Simulation summary

Q: What does HSE06 hybrid DFT give for a (110)-oriented surface of GeSb2Te4 in Pbam (terminated by Sb over 2 Te, from the bulk band edges)?
A: The E_vac − E_VBM is 4.47 eV.

Q: What does r2SCAN with HSE06 band edges give for Ge replacing P in beta-CdP2 (8b site (0.19, 0.71, 0.43))?
A: The no. of unpaired e⁻ (charge +1) is 0.00, the no. of unpaired e⁻ (charge 0) is 1 and the no. of unpaired e⁻ (charge -1) is 0.00.

Task: estimate the r2SCAN with HSE06 band edges result for a N-on-B antisite defect in Ga7BN8 in Cm.
Answer: no. of unpaired e⁻ (charge +2) 0.00, no. of unpaired e⁻ (charge +1) 1, no. of unpaired e⁻ (charge 0) 0.00, no. of unpaired e⁻ (charge -1) 1 and no. of unpaired e⁻ (charge -2) 0.00

Q: What does r2SCAN meta-GGA give for a (100)-oriented surface of Au2S in Pn-3m (terminated by half a plane of Au over S)?
A: The filled surface-state level above Ev is 0.82 eV, the E_CBM − ESS (lowest unoccupied surface state) is 0.57 eV and the isotropic surface stress f (tensile positive) is -0.2 N/m.

Task: estimate the HSE06 hybrid DFT result for Au migration by the interstitial mechanism in ZrO2 (monoclinic, charge +3) (remark: this method missed its lab check).
Answer: diffusion barrier in the (1 0 0) plane 3.52 eV

Task: estimate the r2SCAN+rVV10 with HSE06 band edges result for a Te-on-Zn antisite defect in Zn3BeTe4 in P-43m.
Answer: ZPL energy for hole capture by the -1 charge state 1.47 eV, reorganisation energy λ for hole capture by a centre of charge -1 0.79 eV, avg. phonon energy (h⁺ capture at q = -1) 12 meV, HR factor S, lower limit (h⁺ capture, charge state -1) 66.0, classical barrier ΔEb for non-radiative hole capture in the -1 charge state 0.15 eV and free-to-bound emission peak (radiative hole capture, initial q = -1) 0.68 eV

Task: estimate the r2SCAN meta-GGA result for a neutral O monovacancy in Sr3CaIrO6 in R-3c (O-rich).
Answer: E_form 4.25 eV

Q: What does r2SCAN on a learned potential's paths give for Ag migration by the vacancy mechanism in AgInSe2 in R-3m (path: the easiest)?
A: The migration barrier is 0.14 eV.